DFT results

Task: estimate the HSE06 result for Pt2Fe2Zr4Sb3As (space group No. 5).
Answer: calculated E_gap 1.52 eV

Task: estimate the SG4 result for the neutral point defect Va_Si (next to 4 Ge) in Ge10Si3C3 (space group No. 156) (48-atom supercell, referenced to the pure elements) (remark: doubtful: it includes the strain energy of another functional's geometry).
Answer: E_f 0.11 eV

Q: What does LDA give for Pd5CrP (space group No. 123)?
A: The DOS near EF (about ±0.4 eV) is 0.700 states/eV per atom, the degree of spin polarisation around EF is 73.62 % and the maximum spin magnetic moment on a single atom is 3.042 μ_B.

Task: estimate the ωB97X result for the point defect Sb_As in Cu3Fr3As2 (space group No. 166) (on 1 of 8 sublattice sites).
Answer: calculated widest gap in the density of states around EF 5.847 eV and calculated E_LUMO − E_HOMO 5.847 eV

Q: What does r²SCAN+SOC give for the neutral point defect Va_Si in Y4SiSe3 (space group No. 139) (supercell size: 32 atoms)?
A: The DOS near EF (about ±0.4 eV) is 0.404 states/eV per atom.

Task: estimate the r²SCAN result for the neutral point defect La_Hf in HfLa2O5 (space group No. 63) (supercell size: 48 atoms).
Answer: calculated widest gap in the density of states around EF 3.956 eV and calculated E_LUMO − E_HOMO 0.000 eV

Task: estimate the r²SCAN+rVV10 result for a free-standing 2D crystal of PbAt2 (space group No. 166) (N = 3 layers).
Answer: ionization potential (IP) 5.91 eV

Q: What does r²SCAN give for the (110) surface of PdCuZnAl (space group F-43m) (4.2 Å film)?
A: The calculated E_gap is 0.00 eV.

Q: What does HSE06 give for a (100) slab of RbHS (space group No. 63) (slab thickness = 9.8 Å)?
A: The calculated lowest direct bandgap is 3.998 eV.

Q: What does OFR2 give for the point defect Zn_Pt in L12-ordered PtFe3 (25% Zn doping)?
A: The DOS near EF (about ±0.4 eV) is 0.965 states/eV per atom, the degree of spin polarisation around EF is -51.20 %, the total spin magnetic moment of the cell is 32.4 μ_B and the maximum spin magnetic moment on a single atom is 2.638 μ_B.

Q: What does BEEF-vdW give for the neutral point defect H_i in Pd5Pt (space group No. 12) (36-atom supercell, Pt-rich conditions) (remark: doubtful: it includes the strain energy of another functional's geometry)?
A: The E_f is 0.38 eV.

Task: estimate the PBEsol result for MgZnHf4O10 (space group Amm2).
Answer: enthalpy of mixing ΔH_mix from the Cmcm end members MgHf2O5 and ZnHf2O5 0.110 meV atom⁻¹

Task: estimate the r²SCAN result for BiRuO4 (space group No. 63).
Answer: a-axis length 3.836 Å, unit-cell parameter b 14.75 Å, length of lattice vector c 5.517 Å, density 7.957 g/cc, mean nearest-neighbour distance 1.984 Å and average bond length from Ru to its 6 closest atoms 1.926 Å

Task: estimate the r²SCAN-L result for TaSc2MgN4 (space group No. 10).
Answer: DOS near EF (about ±0.4 eV) 0.158 states/eV per atom

Task: estimate the HISS result for Ga3Zn4CuY2 (space group No. 115).
Answer: calculated E_gap 0.00 eV

Q: What does rev-vdW-DF2 give for the point defect Sn_In (4-fold site) in In2ScS4 (space group No. 74) (on 1 of 8 sublattice sites)?
A: The DOS near EF (about ±0.4 eV) is 0.286 states/eV per atom.

Q: What does r²SCAN give for the point defect Zr_Y in Al2ScYN4 (space group No. 160) (on 1 of 4 sublattice sites)?
A: The a-axis length is 3.091 Å, the length of lattice vector c is 30.33 Å, the avg. dopant–NN distance (6 neighbors) is 2.254 Å and the atomic volume change ΔΩ/Ω0 is -1.407 %.

Task: estimate the HSE06 result for the point defect Y_La in Ni2LaO4 (space group No. 15) (on 1 of 4 sublattice sites).
Answer: calculated widest gap in the density of states around EF 1.106 eV, calculated E_LUMO − E_HOMO 1.106 eV, total spin magnetic moment of the cell 4 μ_B and maximum spin magnetic moment on a single atom 0.656 μ_B

Task: estimate the PBEsol result for the point defect Cs_Rb in perovskite URbO3 (on 1 of 8 sublattice sites).
Answer: a-axis length 4.316 Å, avg. dopant–NN distance (12 neighbors) 3.085 Å and atomic volume change ΔΩ/Ω0 0.408 %

Task: estimate the PET-OMat-S (machine-learned potential) result for the point defect K_Ba in IrBaF6 (space group No. 166) (on 1 of 8 sublattice sites).
Answer: substitution energy 3.88 eV

Q: What does mBEEF give for a (11-20) slab of SnTe (space group No. 194) (slab thickness = 10.8 Å)?
A: The vacuum work function is 4.32 eV.
As measured, SnTe (Fm-3m) has a work function of 5.1 eV (8e+20 carriers per cm³, p-type, from Al-Al2O3-SnTe junction, tunnelling).

Q: What does r²SCAN+rVV10 give for the neutral point defect O_i in NiBaSe2O8 (space group No. 148) (36-atom supercell, referenced to the pure elements)?
A: The E_f is 2.36 eV.

Task: estimate the SG4 result for Ga4ZnIr3Ca2 (space group No. 115).
Answer: DOS near EF (about ±0.4 eV) 0.464 states/eV per atom

Task: estimate the PET-OMAD-S (machine-learned potential) result for AgAu3Sc2 (space group No. 99) (remark: without LO-TO splitting).
Answer: ω_max(Γ) 232 cm^-1

Task: estimate the HSE06 result for a (110) thin film of IrSc2Mg (with a thickness of about 9 Å, orientation given in the ordered crystal's own axes).
Answer: DOS near EF (about ±0.2 eV) 0.596 states/eV per atom

Q: What does r²SCAN+SOC give for Rh substituting for W in WAl12 (space group Im-3) (1 in 4) (remark: doubtful)?
A: The DOS near EF (about ±0.4 eV) is 0.277 states/eV per atom.

Task: estimate the r²SCAN+SOC result for a (100) slab of Al2IrTi (space group No. 119) (slab thickness = 11.7 Å).
Answer: DOS near EF (about ±0.2 eV) 0.485 states/eV per atom

Task: estimate the PET-MAD-S 1.6 (machine-learned potential) result for W5Mo7Nb2 (space group No. 6).
Answer: enthalpy of formation -0.03 eV/atom

Q: What does r²SCAN give for PtPd2Te3Se3 (space group P3m1)?
A: The volume per atom is 22.8 Å³ per atom.

Q: What does r²SCAN give for a (11-20) slab of LaLi2NaP2 (space group No. 164) (slab thickness = 6.4 Å)?
A: The ionization potential (IP) is 3.87 eV.

Q: What does r²SCAN give for Pb2Na2KCl8 (space group No. 2)?
A: The DOS near EF (about ±0.4 eV) is 0.280 states/eV per atom and the enthalpy of mixing ΔH_mix from the P-1 end members K3Pb2Cl8 and Na3Pb2Cl8 is 19.05 meV atom⁻¹.

Task: estimate the r²SCAN+SOC result for a (101) slab of AlZr4As (space group No. 124) (slab thickness = 8.4 Å).
Answer: vacuum work function 3.53 eV